Calculated properties

NRe3 (space group P-6m2, hexagonal) | GGA-PBEsol (remark: not checked against measurements) | ρλ along the a axis at constant λ: 10.3 ×10⁻¹⁶ Ω m² | ρ₀λ product along c (constant mean free path approximation): 6.10 ×10⁻¹⁶ Ω m² | direction-averaged ρ₀λ product (constant mean free path approximation): 8.36 ×10⁻¹⁶ Ω m²
AlPd2 (space group Pnma, orthorhombic), r²SCAN geometry, b < a < c setting | r2SCAN + spin-orbit coupling | ρλ along the a axis at constant λ: 20.1 ×10⁻¹⁶ Ω m² | ρ₀λ product along b (constant mean free path approximation): 11.2 ×10⁻¹⁶ Ω m² | ρ₀λ product along c (constant mean free path approximation): 10.8 ×10⁻¹⁶ Ω m² | ρλ (constant λ, from direction-averaged σ): 12.9 ×10⁻¹⁶ Ω m²
KPb2 (space group P63/mmc, hexagonal), structure optimized with r2SCAN | GGA-PBEsol | ρλ along the a axis at constant λ: 22.3 ×10⁻¹⁶ Ω m² | ρ₀λ product along c (constant mean free path approximation): 22.6 ×10⁻¹⁶ Ω m² | ρλ (constant λ, from direction-averaged σ): 22.4 ×10⁻¹⁶ Ω m²
MgNi6Si6 (space group P6/mmm, hexagonal), structure optimized with r2SCAN | HSE | ρλ along the a axis at constant λ: 24.0 ×10⁻¹⁶ Ω m² | ρ₀λ product along c (constant mean free path approximation): 8.42 ×10⁻¹⁶ Ω m² | ρλ (constant λ, from direction-averaged σ): 14.8 ×10⁻¹⁶ Ω m²
B2BaRh2 (space group I4/mmm, tetragonal), structure optimized with r2SCAN | GGA-PBEsol | ρλ along the a axis at constant λ: 24.3 ×10⁻¹⁶ Ω m² | ρ₀λ product along c (constant mean free path approximation): 42.7 ×10⁻¹⁶ Ω m² | ρλ (constant λ, from direction-averaged σ): 28.3 ×10⁻¹⁶ Ω m²
Pt9Cu3B5 (space group P-62m), r2SCAN structure | r²SCAN | ρλ along the a axis at constant λ: 59.6 ×10⁻¹⁶ Ω m² | ρ₀λ product along c (constant mean free path approximation): 11.5 ×10⁻¹⁶ Ω m² | ρλ (constant λ, from direction-averaged σ): 24.9 ×10⁻¹⁶ Ω m²
C9La7Os4 (space group C2/m, monoclinic), structure optimized with r2SCAN, axes chosen so that a > c > b | GGA-PBEsol | ρλ (constant λ, from direction-averaged σ): 50.5 ×10⁻¹⁶ Ω m²
CsCu4Se3 (space group P4/mmm), r2SCAN structure | r²SCAN | ρλ along the a axis at constant λ: 24.0 ×10⁻¹⁶ Ω m² | ρ₀λ product along c (constant mean free path approximation): 135 ×10⁻¹⁶ Ω m² | ρλ (constant λ, from direction-averaged σ): 33.1 ×10⁻¹⁶ Ω m²
Ni12P7Y2 (space group P-6, hexagonal), structure optimized with r2SCAN | HSE | ρλ along the a axis at constant λ: 51.4 ×10⁻¹⁶ Ω m² | ρ₀λ product along c (constant mean free path approximation): 12.9 ×10⁻¹⁶ Ω m² | ρλ (constant λ, from direction-averaged σ): 25.8 ×10⁻¹⁶ Ω m²
CsCl-type RuSi, structure optimized with r2SCAN | HSE | resistivity–mean free path product, constant-λ approximation: 17.2 ×10⁻¹⁶ Ω m²
BaNi2P4 (space group I4/mmm), r2SCAN structure | r²SCAN | ρλ along the a axis at constant λ: 18.4 ×10⁻¹⁶ Ω m² | ρ₀λ product along c (constant mean free path approximation): 20.1 ×10⁻¹⁶ Ω m² | ρλ (constant λ, from direction-averaged σ): 19.0 ×10⁻¹⁶ Ω m²
AuZr2 (space group I4/mmm, tetragonal), structure optimized with r2SCAN | r²SCAN (remark: the lattice has imaginary phonons at 295 K in one or more functionals) | ρλ along the a axis at constant λ: 19.5 ×10⁻¹⁶ Ω m² | ρ₀λ product along c (constant mean free path approximation): 21.0 ×10⁻¹⁶ Ω m² | ρλ (constant λ, from direction-averaged σ): 20.0 ×10⁻¹⁶ Ω m²
Pt2Mo-type VNi2 (space group Immm), r2SCAN structure, axes a < b < c | HSE | ρλ along the a axis at constant λ: 4.25 ×10⁻¹⁶ Ω m² | ρ₀λ product along b (constant mean free path approximation): 6.63 ×10⁻¹⁶ Ω m² | ρ₀λ product along c (constant mean free path approximation): 15.0 ×10⁻¹⁶ Ω m² | ρλ (constant λ, from direction-averaged σ): 6.63 ×10⁻¹⁶ Ω m²
Sc3Rh5B2 (space group P4/mbm), r2SCAN structure | r2SCAN + spin-orbit coupling | ρλ along the a axis at constant λ: 29.8 ×10⁻¹⁶ Ω m² | ρ₀λ product along c (constant mean free path approximation): 10.2 ×10⁻¹⁶ Ω m² | ρλ (constant λ, from direction-averaged σ): 18.1 ×10⁻¹⁶ Ω m²
Cr3Si-type Mo3Si | TASK (remark: not checked against measurements) | resistivity–mean free path product, constant-λ approximation: 9.59 ×10⁻¹⁶ Ω m²
CaHg3 (space group P63/mmc), r2SCAN structure | r²SCAN | ρλ along the a axis at constant λ: 13.4 ×10⁻¹⁶ Ω m² | ρ₀λ product along c (constant mean free path approximation): 11.2 ×10⁻¹⁶ Ω m² | ρλ (constant λ, from direction-averaged σ): 12.6 ×10⁻¹⁶ Ω m²